At the r²SCAN+rVV10 level, cesium tellurate (Cs2TeO4) [Pnma, No. 62] shows a net magnetic moment μ of 0.0 Bohr magnetons per atom.
Experiment gives As2Se3 (amorphous) an optical gap of 1.76 eV (Tauc plot). At the rev-vdW-DF2 level, arsenic triselenide (As2Se3) [R-3m, No. 166] shows a calculated energy band gap of 0.2 eV.
According to r2SCAN, Ti6Sn2B [P-62m, No. 189] has a ΔE_f of -0.5 eV/atom.
According to HSE06, TaHS2 [P63/mmc] has a calculated min. direct gap of 2.87 eV.